First-principles data

## beta-Ga2O3, substitutional Al on the Ga site paired with substitutional Ca on the Ga site, charge 0, spin 1/2, on the Ga site with 6 O at a mean 2.00 Å and the Ga site with 6 O at a mean 2.00 Å, about C1 symmetry, nucleus: Ca with 6 O at 2.14 to 2.32 Å, part of the defect, 2.32 Å from the atom with the most spin
DD-PBE0 on HSE06 geometries results
quadrupole coupling eQVzz/h of ⁴³Ca: -4.36 MHz
net spin on the atom (in its Voronoi cell): -0.002 electrons